Computed values

Task: estimate the r²SCAN-D4//ωB97X-D3(BJ) result for the gas-phase dissociation Ta(NtBu)F → Ta(NtBu) + F (remark: not checked against measurements).
Answer: bond dissociation energy (BDE) at 0 K 6.40 eV

Q: What does r²SCAN+rVV10 give for the reaction [C2H5O]* + Ru(tmm)(CO)3 → [C2H5O]Ru(tmm)(CO)2* + CO (Ru(tmm)(CO)3 = tricarbonyl(trimethylenemethane)ruthenium) at a full inhibitor layer of ethanol (bound by EtOH + OH* → C2H5O* + H2O; 4.7 per nm²) on amorphous Ta₂O₅ surface with an OH density of 4.7 nm⁻² (surface cell area 1.27 nm²) (remark: not checked against measurements; one patch of a glass that a learned potential made; the slab has a lower form)?
A: The ΔE, separated reactants → separated products is 1.59 eV.

Q: What does r²SCAN+rVV10//rev-vdW-DF2 give for SiH₃I adsorbed on the Si-terminated C54-TiSi₂(111) surface precovered with 15.4 Si atoms/nm² (supercell area of 1.36 nm²) (remark: the same calculation in rev-vdW-DF2 missed its lab check on clean surfaces; the layer is metastable)?
A: The energy of adsorption (negative = exothermic) is -0.48 eV.

Task: estimate the ωB97X-D3(BJ) result for gaseous Pd(OH)2 (name: dihydroxopalladium).
Answer: Pd–O distance (center to ligand) 1.889 Å and angle between two Pd–O bonds 180 deg

Task: estimate the PBEsol ΔSCF on r²SCAN+rVV10 geometries result for an O atom (in C4H12HfO4; bonded to C and Hf, and to Si of the surface; one of 2 alike) of reacted Hf(OMe)4 (turned into C4H12Cl2HfO4 (with Cl2 from the slab, on Si)) on Si(100)-(2×1), with one Cl on each dimer atom (coverage 0.85 per nm²) (remark: not checked against measurements; other products may be lower).
Answer: O 1s core-level shift with respect to O bound to C and Hf in gaseous hafnium tetramethoxide 0.89 eV

Q: What does PBE0-D3(BJ)//ωB97X-D3(BJ) give for the gas-phase dissociative ionization e⁻ + Ni(EtCp)(OH) → Ni(EtCp)⁺ + OH + 2 e⁻ (remark: not checked against measurements; a ground state's spin is unsure)?
A: The thermochemical onset at 0 K is 10.61 eV.

Task: estimate the r²SCAN with HSE06 band edges result for Ta on Hf's site in HfZrO4 (P21) (an ordered alloy, in the growth that favours it most, with chemical potentials relative to the elements of -0.09 eV for Ta and -2.83 eV for Hf) (remark: not checked against measurements).
Answer: formation energy (charge +1, Fermi level at VBM) -3.90 eV, formation energy (charge 0, Fermi level at VBM) 0.70 eV, formation energy (charge -1, Fermi level at VBM) 5.61 eV, formation energy (charge -2, Fermi level at VBM) 10.61 eV, formation energy (charge -3, Fermi level at VBM) 15.63 eV and formation energy for E_F in the middle of the band gap -1.05 eV

Q: What does transition-state theory on r²SCAN+rVV10 give for the reaction O-H* + HfCp(OMe)3 → O-Hf(C5H5)(OMe)2* + MeOH (HfCp(OMe)3 = (cyclopentadienyl)trimethoxohafnium) on β-Si₃N₄(0001) surface with OH and NH densities of 6.0 and 6.0 nm⁻², respectively (in-plane cell area 1.50 nm², pressure of the gas 10 Pa) (remark: this method missed its lab check on sticking probabilities; the slab has a lower form)?
A: The activation energy for reaction out of the adsorbed state from the Arrhenius equation at 250 °C is 0.25 eV, the log10 A (s⁻¹), reaction from the adsorbed state, 250 °C is 13.1, the log10 of the rate constant from the adsorbed state in s⁻¹ at 250 °C is 10.7, the log k_b (base 10, backward reaction, s⁻¹) at 250 °C is 7.2 and the log10 of the reaction probability at 250 °C is -0.2.

Task: estimate the PBEsol on rescaled r²SCAN geometries result for a self-supporting film (orientation (11-20), thickness 0.69 nm) of hexagonal osmium (Os) (P6₃/mmc) (number of atomic layers N = 5).
Answer: N(E_F) 1.26 states/(eV atom)

Task: estimate the harmonic transition-state theory on optB88-vdW//rev-vdW-DF2 result for the reaction Ru(cyclo[C(CHCH3)CHCHCHCH])(dmpd)* → Ru(dmpd)* + cyclo[C(CHCH3)CHCHCHCH]* on Ru(10-11) (dmpd: 2,4-dimethylpentadienyl) (remark: the same calculation in rev-vdW-DF2 missed its lab check on barriers; close to its periodic image, so may depend on the cell's size; the barrier may be too low, as DFT didn't follow the whole path; the saddle is mainly another motion than the bond's breaking).
Answer: log10 of the forward rate coefficient in s⁻¹ at 200 °C 8.8, log10 of the forward rate coefficient in s⁻¹ at 300 °C 9.4 and log10 of the forward rate coefficient in s⁻¹ at 400 °C 9.9

Task: estimate the HISS result for the Co_Si defect in zinc blende SiGe (chemically ordered alloy, total spin moment of 2 μ_B in the -1 charge state and 3 μ_B in the -2 charge state) (remark: the carrier changes its orbital on the way; from an extrapolated curve; such barriers missed their lab check, and real ones can be far lower).
Answer: classical hole-capture energy barrier from the crossing of the configuration-coordinate curves, initial charge -2 0.85 eV

Q: What does B3LYP-D4/C-PCM give for the first intermediate in the aqueous cleavage of the Si-O bond of Si(OSiH3)2(CH3)-OSiH3 (a cluster model of a low-k organosilicate) by HF with acetic acid (3 further explicit waters, etchant at 1 mol/L, its parts already together, associative path; at this point: adduct)?
A: The Si–O distance to the leaving group is 1.765 Å, the interatomic distance between Si and F in the new bond is 1.851 Å and the angle between the newly formed bond and the leaving-group bond is 174 deg.